Crystal, Space group, System, Method, Remark, Result
a-InGaZnO4 cooled at a rate of 270 × 10¹² K/s, -, "O atom (bonded to 1 In, 1 Ga and 2 Zn; to 2 In, 1 Ga and 1 Zn without the defect; 3.87 Å from the defect) at interstitial H (charge +1; as a hydroxyl; nearest metals Zn at 2.4 Å, Zn at 2.5 Å, Zn at 2.6 Å, Ga at 2.6 Å and In at 2.6 Å)", LAK on r2SCAN geometries, "such values missed their lab check; a learned potential made the glass; the sign means little, as η is near 1", ¹⁷O quadrupolar coupling constant C_Q -2.50 MHz
"aqueous Hf–O hydrolysis (cluster: Hf(OH)3-OHf(OH)3, model for: HfO2, reagent: H2O, assisting species: NH3)", -, "1 M etchant, +3 explicit H2O, hydrolytic cleavage", ωB97M-V/SMD//B3LYP-D4, "this method missed its lab check; the metal has fewer neighbors than in many solids, so may react far more easily than its film; the metal may hold too few waters; ωB97M-V's barriers on metals are below measured ones; forms with a further bridge, which can be much lower, were left out", gas-phase electronic contribution to the activation free energy at 25 °C 62.0 kJ/mol; continuum solvation correction ΔΔG_solv to the free-energy barrier at 25 °C -3.4 kJ/mol; zero-point energy contribution to the Gibbs free energy of activation at 25 °C -1.1 kJ/mol; thermal enthalpy component of the free energy barrier at 25 °C -1.7 kJ/mol; −TΔ‡S (25 °C) 2.9 kJ/mol
single Co atom adsorbed on the Ru(0001) surface at 1/4 ML C coverage, -, -, r2SCAN+rVV10, not checked against measurements; the added element's arrangement is assumed, lowest-barrier direction's hop activation energy 0.448 eV
hydrogen interstitial (H_i) in a-In-Ga-Zn-O with In:Ga:Zn = 3:2:1, -, "N = 174 atoms, sample 5, E_F − E_CBM = 0, with respect to ½H2", HSE06, a learned potential made the glass; not checked against measurements, "formation energy E^f[X^q] of the lowest-energy site, q = +1 -0.88 eV; formation energy E_f at the most favorable site for charge -1, with the -1 state restricted to the hydride 1.02 eV"
pristine Cu(111), -, "Cl atom (in Al2Cl5; bonded to Al; one of 2 alike) of reacted Al2Cl6 (split into Al2Cl5 (on Cu) and Cl (on Cu)), at a coverage of 1.14/nm²", r2SCAN ΔSCF on r2SCAN+rVV10 geometries, not checked against measurements; other products may be lower, "Cl 2p3/2 CLS vs. Al-bonded Cl in gas-phase Al2Cl6 (WF of the adsorbate-free surface added) -2.80 eV; Cl 2p3/2 XPS shift due to initial-state effects, relative to Al-bound Cl in Al2Cl6 vapor, after adding the work function of the surface without adsorbate -0.10 eV; screening term in ΔE_B(Cl 2p3/2) relative to Al-bound Cl in Al2Cl6(g), with the adsorbate-free work function φ added to the Fermi-referenced E_B -2.70 eV"
free-standing (-101) slab of monoclinic (P21/c) ZrO2 with 8 cation layers, -, each face losing 1 O per 35 Å² and gaining 2 Cl for every O lost, one-shot HSE06 on r2SCAN+rVV10 orbitals and geometries, not checked against measurements; the k-mesh can miss a band edge, E_ea relative to the bulk conduction-band edge (mean of both sides) 4.42 eV
wurtzite aluminum nitride, -, "Al vacancy, spin state with total moment 2 μB for defect charge +1 and 3 μB for defect charge 0", DD-r2SCAN, may be a broken-symmetry spin state, (+/0) thermodynamic transition level above the valence band edge 1.66 eV; (+/0) thermodynamic transition level below the conduction band edge 4.99 eV
ordered Hf0.5Zr0.5O2, Pc, "Ti-H pair (Ti_Hf–H_i), ordered phase of the alloy, minimum-energy defect configuration at each q", HSE06, not checked against measurements, "relaxation volume in charge state -2 with the Fermi level at the valence band maximum 2.7 Å³; relaxation volume ΔV_rel of the -2 charge state, Fermi energy at the conduction band edge -0.8 Å³"
amorphous indium gallium zinc oxide with an atomic ratio of In:Ga:Zn = 2:1:2, -, "In atom (bonded to 5 O; to 6 O without the defect; 3.65 Å from the defect) at interstitial H (charge -1; as a hydroxyl; nearest metals Zn at 2.6 Å, In at 2.7 Å, In at 2.7 Å, In at 2.8 Å and Zn at 3.0 Å)", HSE06 on r2SCAN geometries, "such values missed their lab check, which had only other elements; a learned potential made the glass; metals trap two of the electrons, and in HSE06 such forms are almost never as stable as charge +1; includes a lasting rearrangement of the glass", QCC C_Q for In-115 103 MHz
alpha-quartz silica, P3221, "B-Cu pair (B_Si–Cu_i), lowest-energy structure taken separately for each charge", HSE06, not checked against measurements, "formation energy relative to the unstrained crystal at -1.5% hydrostatic volume strain, defect charge 0 -16 meV; formation energy relative to the unstrained crystal at +1.5% hydrostatic volume strain, defect charge 0 18 meV; strain-induced shift in formation energy under -2% in-plane biaxial strain on (001), charge state q = 0 -1 meV; strain-induced shift in formation energy under +2% in-plane biaxial strain on (001), charge state q = 0 16 meV; strain-induced shift in formation energy for the lowest-energy defect orientation, uniaxial stress along [100], -1% strain, q = 0 -16 meV; strain-induced shift in formation energy for the lowest-energy defect orientation, uniaxial stress along [100], +1% strain, q = 0 -17 meV"
Sn7Cu2Ca6, C2/m, "r²SCAN geometry, b < c < a setting", HSE06, -, average carrier speed at the Fermi level 8.81 ×10⁵ m/s
"Gd,Sc-codoped polar orthorhombic (Pca2_1) Hf0.5Zr0.5O2 with Gd on 3.12% and Sc on 3.12% of the cation sites and compensating vacancies on 1.56% of the O sites", -, "zero external stress, one Hf15Zr15GdScO63 SQS supercell, one domain, index 1 for the long axis and 3 for the polar axis, pointing along P relative to fluorite", r2SCAN, not checked against measurements, piezoelectric modulus e33 -1.29 C/m2; piezoelectric modulus e31 -1.52 C/m2; piezoelectric modulus e32 -1.64 C/m2; piezoelectric modulus e15 -0.21 C/m2; piezoelectric modulus e24 0.64 C/m2